Task: estimate the TASK result for interstitial O near the interface of SiO2 on the polar faces of 4H-SiC (model 3) (4.6 Å into the 4H-SiC from interface 1, the Si face, (0001), of 4H-SiC against SiO2, bonded to 1 C + 1 Si at charge 0, bonded to 3 Si at charge -2) (remark: one site in one model; one charge is only metastable; the same calculation in HSE06 missed its lab check).
Answer: ε(0/-1) − E_VBM, 4H-SiC 3.28 eV

Q: What does PBEsol on r2SCAN geometries give for a silver interstitial defect (Ag_i) in hexagonal Ta5N6 (space group P6_3/mcm) (remark: not checked against measurements)?
A: The E_sol(Ag) vs. bulk Ag is 4.51 eV.

Q: What does a mean-field microkinetic model on optB88-vdW//rev-vdW-DF2 (worse than guessing on published processes) give for thermal ALD of copper on a Cu(111) surface from Cu(hfac)2 (hfac = hexafluoroacetylacetonate) followed by CH3CH2OH (doses: 10 Pa for 2 s then 100 Pa for 10 s, with 5 s purges, hfac: hexafluoroacetylacetonate) (remark: this model missed its lab check; the precursor already loosens a ligand as it lands; the model has no sink for the precursor's carbon, so any that stays limits growth; no growth of Cu, with solid C favoured; that may be false, as this functional puts deposition too far uphill)?
A: The net growth per cycle of copper at a deposition temperature of 300 °C is 0.00 atoms/nm² and the net growth per cycle of copper at a deposition temperature of 400 °C is 0.00 atoms/nm².

Task: estimate the finite-field PBEsol result for those unreacted O-H bonds that were held in place (3 per cell) around the step O-H* + MoO2Cl2 → O-MoO2Cl* + HCl on 4H-SiC(0001) with one Si–OH bond at every outermost Si atom (computational cell 1.0 nm² in area) (remark: not checked against measurements; an idealized termination; each bond is taken as a local mode).
Answer: combined infrared band strength of their stretches prior to the step, for polarisation normal to the surface 21 km/mol

Task: estimate the harmonic transition-state theory on rev-vdW-DF2 result for the loss of one H atom from adsorbed H2O to the Mo(321) surface, leaving OH* and H*, at an iodine precoverage of 6.3 atoms per nm² (slab area 1.11 × 10⁻¹⁴ cm² per cell) (remark: this method missed its lab check on clean surfaces' barriers; any barrier to entering the layer is left out).
Answer: log10 of the reactive uptake coefficient at 300 °C, excluding site blocking by the layer -0.7

Q: What does LAK on r2SCAN geometries give for an O atom (bonded to 2 In and 2 Zn; 3.10 Å from the defect) at an O vacancy (charge +2; the missing O was bonded to 2 In and 2 Zn; nearest metals In at 2.4 Å, In at 2.5 Å, Zn at 2.6 Å, Zn at 2.6 Å and Zn at 3.4 Å) in amorphous InZnO_x (In/Zn = 1/5) (remark: such values missed their lab check; a learned potential made the glass)?
A: The NQCC C_Q for ¹⁷O is 2.49 MHz.

Task: estimate the harmonic transition-state theory on rev-vdW-DF2 result for the reaction RuCl2(CO)3* → RuCl(CO)3* + Cl* on Ru(0001) precovered with 13.8 Al per nm² (1.02 nm² cell) (remark: this method missed its lab check on clean surfaces' barriers; may be too fast, as any rise to the separated fragments isn't counted).
Answer: log10 of the probability of reaction per surface impingement from the gas at 300 °C 0.0

Q: What does binary-encounter-Bethe (BEB) theory on G0W0 levels//ωB97X-D3(BJ) give for gaseous MoO2F2 (name: difluorodioxomolybdenum) (remark: not checked against measurements)?
A: The peak total electron-impact ionisation cross-section is 9.10 Å² and the E(σ_max) for electron-impact ionization is 107 eV.